According to PBEsol, F replacing O (F_O) in Cs2MoOBr5 in I4mm (site fraction 1/4) has a substitution energy E_sub of -0.30 eV.
According to PBEsol, Zn replacing Ga (Zn_Ga) (site 2 of 2) in Ga3BP4 in P-4m2 (site fraction 1/12) has a substitution energy E_sub of 0.60 eV.
At the optB86b-vdW level, Cd substituting for Si in Pt2Si in I4/mmm (1 in 8) (remark: doubtful: it includes the strain energy of another functional's geometry) shows a substitution energy E_sub of 2.41 eV.
According to MACE-MPA-0 (machine-learned potential), Cl replacing Br (Cl_Br) (2-fold site) in TlPbBr3 in Cmcm (site fraction 1/18) has a substitution energy E_sub of -0.26 eV.
According to MS-B86bl, S replacing F (S_F) in Cs3TeO3F3 in R3 (site fraction 1/9) (remark: doubtful: it includes the strain energy of another functional's geometry) has a substitution energy E_sub of 4.26 eV.
According to PBEsol, vanadium replacing Ti in Zr2TiGeO8 in C222 (site fraction 1/4) has a substitution energy E_sub of 2.64 eV.
At the optB88-vdW level, Sc replacing Hf (Sc_Hf) (15-fold site) in Hf2TiPd4As4 in P1 (site fraction 1/6) (remark: doubtful: it includes the strain energy of another functional's geometry) shows a substitution energy E_sub of -0.56 eV.
According to HSE06, Cr replacing Nb (Cr_Nb) in ZrNbTe4 in P-3m1 (site fraction 1/4) (remark: doubtful: it includes the strain energy of another functional's geometry) has a substitution energy E_sub of 0.01 eV.
According to r²SCAN+SOC, Sb replacing Se (Sb_Se) (next to 1 Cd and 3 Hg) in ordered Cd0.5Hg0.5Se0.75Te0.25 in P3m1 (site fraction 1/12) (remark: doubtful: it includes the strain energy of another functional's geometry) has a substitution energy E_sub of 1.43 eV.
According to r2SCAN, Mn replacing Mo (Mn_Mo) in Ta2Mo in P4/nmm (site fraction 1/8) has a substitution energy E_sub of 0.89 eV.
According to PET-OMat-S (machine-learned potential), Sr replacing La (Sr_La) in LaBiTe in Pnma (site fraction 1/8) has a substitution energy E_sub of 0.64 eV.
At the r2SCAN level, P replacing O (P_O) in CaOF in C2/m (site fraction 1/8) shows a substitution energy E_sub of 3.57 eV.
At the r²SCAN+SOC level, Hf replacing Ta (Hf_Ta) (next to 2 Ta and 6 W) in Ta3W13 in Amm2 (site fraction 1/6) (remark: doubtful: it includes the strain energy of another functional's geometry) shows a substitution energy E_sub of 0.59 eV.
At the optB88-vdW level, Li replacing Ga (Li_Ga) in ordered Mg7In0.5Ga0.5 in P4/mmm (site fraction 1/4) (remark: doubtful: it includes the strain energy of another functional's geometry) shows a substitution energy E_sub of 0.13 eV.
According to HSE06, In substituting for Al in ScAl2Si in P4/mmm (1 in 16) has a substitution energy E_sub of 0.46 eV.
According to r²SCAN+SOC, Pb replacing Zr (Pb_Zr) in LaZrN2 in R-3m (site fraction 1/7) has a substitution energy E_sub of 6.22 eV.
At the HSE06 level, As substituting for Te in Ag2ZnGeTe4 in I-4 (1 in 16) (remark: doubtful: it includes the strain energy of another functional's geometry) shows a substitution energy E_sub of 1.34 eV.
According to PET-OMat-S (machine-learned potential), Rh replacing Ni (Rh_Ni) in B2 NiAl (site fraction 1/16) has a substitution energy E_sub of -0.61 eV.
At the HSE06 level, Zn replacing Pt (Zn_Pt) in Y2Pt in Pnma (site fraction 1/8) shows a substitution energy E_sub of 2.46 eV.
According to optPBE-vdW, Br substituting for B (site 4 of 4) in B3Si in Imma (1 in 48) (remark: doubtful: it includes the strain energy of another functional's geometry) has a substitution energy E_sub of 6.66 eV.
At the PBEsol level, vanadium replacing Re in Li2ReO3 in R-3c (site fraction 1/8) (remark: doubtful) shows a substitution energy E_sub of -4.27 eV.
According to r²SCAN+rVV10, Si replacing Ga (Si_Ga) in Ir2ZnGa in Fm-3m (site fraction 1/8) has a substitution energy E_sub of -0.72 eV.
At the LDA level, N replacing P (N_P) (site 1 of 5) in ordered In0.125Ga0.875P0.625As0.375 in Pm (site fraction 1/10) (remark: doubtful: it includes the strain energy of another functional's geometry) shows a substitution energy E_sub of 0.98 eV.
At the r²SCAN+SOC level, Pb replacing Ge (Pb_Ge) (site 4 of 12) in ordered Ge0.75Si0.25 in R3m (site fraction 1/36) (remark: doubtful: it includes the strain energy of another functional's geometry) shows a substitution energy E_sub of 0.97 eV.
According to HSE06, Ga substituting for Pt in Sr3CoPtO6 in R-3c (1 in 4) (remark: doubtful: it includes the strain energy of another functional's geometry) has a substitution energy E_sub of -1.85 eV.
According to HSE06+D3(BJ), C substituting for Se (site 1 of 4) in 4Hc-TaSe2 in P63mc (1 in 24) (remark: doubtful: it includes the strain energy of another functional's geometry) has a substitution energy E_sub of 3.17 eV.
At the HSE06 level, Pd replacing Ni (Pd_Ni) (12-fold site) in Ti5Ni7 in P-3m1 (site fraction 1/21) (remark: doubtful: it includes the strain energy of another functional's geometry) shows a substitution energy E_sub of -0.24 eV.
At the SevenNet-0 (machine-learned potential) level, Hf substituting for W in Ta2WN3 in P3 (1 in 6) shows a substitution energy E_sub of -2.79 eV.
According to MACE-MPA-0 (machine-learned potential), Sc replacing Pt (Sc_Pt) (10-fold site) in Pt3Ge2 in Cmcm (site fraction 1/18) has a substitution energy E_sub of -1.14 eV.
According to r²SCAN+SOC, Ti substituting for Zr in Zr2PtSi2 in C2/m (1 in 14) (remark: doubtful: it includes the strain energy of another functional's geometry) has a substitution energy E_sub of 0.73 eV.
According to rev-vdW-DF2, Al replacing Sn (Al_Sn) in PbSnTe2 in Amm2 (site fraction 1/6) has a substitution energy E_sub of 0.43 eV.
According to r²SCAN+D3(BJ)-ATM, Ta replacing Hf (Ta_Hf) in CuBiHfS4 in Imma (site fraction 1/4) has a substitution energy E_sub of 2.30 eV.